Fe3Co4Ge (P4/mmm)
functional: r²SCAN
permittivity at 633 nm (ε1): -1.5
permittivity at 633 nm (ε2): 28

Sc6Ni5Rh (Cmmm)
functional: r²SCAN
wavelength (dip in reflectance): 520 nm
reflectance (dip in reflectance): 30 %

Ca4Pd2Ga3 (C2/m)
functional: r²SCAN
interband ε2 (3 eV): 5.2
interband ε2 (5 eV): 4.7

Ba2PtAuAs2 (P-6m2)
functional: r²SCAN+rVV10
permittivity at 633 nm (ε1): 4.3
permittivity at 633 nm (ε2): 8.6